a-Al2O3 with a surface OH coverage of 7.2 per nm², reaction [C2H3O2]* + AlMe3 → Me* + [C2H3O2]AlMe2* (AlMe3 = trimethylaluminium) at a full inhibitor layer of acetic acid (bound by AcOH + OH* → C2H3O2* + H2O; 5.4 per nm²), less one molecule per cell,, 1.11 nm² surface unit cell, gas-phase pressure of 10 Pa / transition-state theory on rev-vdW-DF2//r2SCAN+rVV10 (remark: not checked against measurements; a chelated product may be lower; one patch of a glass that a learned potential made; other bonds change too; the product can fall back, so it assumes a further step that takes 1 s; the reference layer relaxed to a lower form; the slab has a lower form; with estimated vibrations) / log10(r_net / s⁻¹) per site at 150 °C, competing reactions neglected -12.6 / log10(r_net / s⁻¹) per site at 250 °C, competing reactions neglected -13.1 / log10(r_net / s⁻¹) per site at 350 °C, competing reactions neglected -13.5